Compound & Space group & System & Functional & Remark & Result \\
\hline
TlKIn2O2 & Cm & on the lattice of CsKIn2O2 & DFT-r2SCAN & - & average distance from each atom to its closest neighbor 2.428 Å; average of the 3 shortest interatomic distances from the Tl site 3.245 Å \\
Hf5Pd & #65 & +1% strain along [100], no Poisson relaxation & DFT-r2SCAN & - & average distance from each atom to its closest neighbor 2.899 Å; shortest Pd–neighbor distance in the first coordination shell 2.784 Å; distance from Pd to its farthest first-shell neighbor 2.985 Å \\
Si5C3 & #115 & at the lattice parameters of Ge5C3 & DFT-r2SCAN & - & average distance from each atom to its closest neighbor 2.096 Å; average distance from the Si site to its first coordination shell 2.240 Å \\
InGaN2 & #160 & sheared by +1.2% between the [11-20] and [1-100] axes & DFT-r2SCAN & - & average distance from each atom to its closest neighbor 1.995 Å; shortest Ga–neighbor distance in the first coordination shell 1.923 Å; distance from Ga to its farthest first-shell neighbor 2.037 Å \\
TaTi2Se4Te2 & #156 & +2% biaxial strain parallel to (0001), zero out-of-plane strain & r2SCAN+D3(BJ) & - & average distance from each atom to its closest neighbor 2.669 Å; shortest Ti–neighbor distance in the first coordination shell 2.606 Å; distance from Ti to its farthest first-shell neighbor 2.617 Å \\
ZrPtS4 & #10 & +1% strain along [001], no Poisson relaxation & r2SCAN+D3(BJ) & - & average distance from each atom to its closest neighbor 2.448 Å; shortest Pt–neighbor distance in the first coordination shell 2.418 Å; distance from Pt to its farthest first-shell neighbor 2.438 Å \\
Co7Au & #225 & at the lattice parameters of Co7Cu & DFT-r2SCAN & - & average distance from each atom to its closest neighbor 2.488 Å; average of the 12 shortest interatomic distances from the Au site 2.488 Å \\
MgY3Sn2 & P4/mmm & on the lattice of MgY3Ga2 & DFT-r2SCAN & - & average distance from each atom to its closest neighbor 3.139 Å; average of the 8 shortest interatomic distances from the Sn site 3.175 Å \\
FePtSi & #194 & at the lattice parameters of FeNiSi & DFT-PBEsol & - & average distance from each atom to its closest neighbor 2.312 Å; average of the 11 shortest interatomic distances from the Pt site 2.452 Å \\
Mg2Pt3Si & #166 & at the lattice parameters of Mg2Ni3Si & DFT-r2SCAN & - & average distance from each atom to its closest neighbor 2.449 Å; average of the 12 shortest interatomic distances from the Pt site 2.603 Å \\
Sr3CdSb2O9 & #164 & at the lattice parameters of Sr3ZnSb2O9 & DFT-HSE06 & - & average distance from each atom to its closest neighbor 2.109 Å; average of the 6 shortest interatomic distances from the Cd site 2.133 Å \\
Mg4YSe5 & #139 & at the lattice parameters of Mg4ScSe5 & DFT-r2SCAN & - & average distance from each atom to its closest neighbor 2.696 Å; average of the 6 shortest interatomic distances from the Y site 2.773 Å \\
K2ZnGeSe4 & #125 & at the lattice parameters of Rb2ZnGeSe4 & DFT-HSE06 & - & average distance from each atom to its closest neighbor 2.642 Å; average of the 10 shortest interatomic distances from the K site 3.535 Å \\
ZrMnIr & #74 & +1.5% biaxial strain parallel to (001), zero out-of-plane strain & DFT-PBEsol & - & average distance from each atom to its closest neighbor 2.657 Å; shortest Ir–neighbor distance in the first coordination shell 2.562 Å; distance from Ir to its farthest first-shell neighbor 3.033 Å \\
Co5Pd2 & C2/m & on the lattice of Co5Ni2 & DFT-PBEsol & - & average distance from each atom to its closest neighbor 2.414 Å; average of the 12 shortest interatomic distances from the Pd site 2.455 Å \\
YbI2 & #62 & at the lattice parameters of EuI2 & DFT-PBEsol & doubtful & average distance from each atom to its closest neighbor 3.186 Å \\
RuAsSe & #14 & at the lattice parameters of FeAsSe & DFT-HSE06 & - & average distance from each atom to its closest neighbor 2.352 Å; average of the 6 shortest interatomic distances from the Ru site 2.367 Å \\
RhAgCu5Al & #25 & sheared by +1.12% between the [010] and [001] axes & DFT-r2SCAN & - & average distance from each atom to its closest neighbor 2.542 Å; shortest Ag–neighbor distance in the first coordination shell 2.595 Å; distance from Ag to its farthest first-shell neighbor 2.725 Å \\
BaPbTi2O6 & #38 & +2.4% strain along [010], no Poisson relaxation & DFT-r2SCAN & - & average distance from each atom to its closest neighbor 2.027 Å; shortest O–neighbor distance in the first coordination shell 1.853 Å; distance from O to its farthest first-shell neighbor 2.000 Å \\
Ni3S & #12 & sheared by +3.6% between the [010] and [100] axes & DFT-r2SCAN & - & average distance from each atom to its closest neighbor 2.188 Å; shortest S–neighbor distance in the first coordination shell 2.165 Å; distance from S to its farthest first-shell neighbor 2.528 Å \\
BaNbP2O8 & #164 & sheared by +1.12% between the [0001] and [1-100] axes & DFT-r2SCAN & - & average distance from each atom to its closest neighbor 1.680 Å; shortest Ba–neighbor distance in the first coordination shell 2.907 Å; distance from Ba to its farthest first-shell neighbor 3.074 Å \\
pyrochlore-type La2Zr2O7 & - & +2.4% biaxial strain parallel to (111), zero out-of-plane strain & DFT-HSE06 & - & average distance from each atom to its closest neighbor 2.184 Å; shortest La–neighbor distance in the first coordination shell 2.350 Å; distance from La to its farthest first-shell neighbor 2.713 Å \\
WTiS2Se2 & #187 & +2.4% biaxial strain parallel to (0001), zero out-of-plane strain & r2SCAN+D3(BJ) & - & average distance from each atom to its closest neighbor 2.503 Å; shortest Ti–neighbor distance in the first coordination shell 2.457 Å; distance from Ti to its farthest first-shell neighbor 2.457 Å \\
BaAu2HfS4 & #23 & - & DFT-HSE06 & doubtful: two programs disagree under PBEsol & average distance from each atom to its closest neighbor 2.456 Å \\